Simulation summary

Formula; Case; Theory; Remark; Result
isolated Ga⁰–Xe⁰ atom pair; pair energy minus the sum of the isolated-atom energies, lowest state found; scalar-relativistic Hartree-Fock; not checked against measurements; "interaction energy (0.3 Å apart) 9972.0 eV; interaction energy (0.35 Å apart) 6741.5 eV; interaction energy (0.4 Å apart) 4748.0 eV; interaction energy (0.45 Å apart) 3339.1 eV; interaction energy (0.5 Å apart) 2405.1 eV; interaction energy (0.6 Å apart) 1351.4 eV"
C on B's site beside P on N's site in free-standing monolayer h-BN; -; r²SCAN+rVV10; such values missed their lab check; "transition level above valence band (+1/0) 1.95 eV; transition level relative to the vacuum level (+1/0) -4.09 eV; transition level above valence band (0/-1) 5.00 eV; transition level relative to the vacuum level (0/-1) -1.04 eV"